Simulation summary

* Cu on Si sites at the (211) twin boundary in C11b WSi2, one solute per 0.85 nm² of boundary area: r²SCAN (remark: not checked against measurements) segregation energy from a substitutional site in bulk WSi2 (negative if bound) (most stable site) -0.77 eV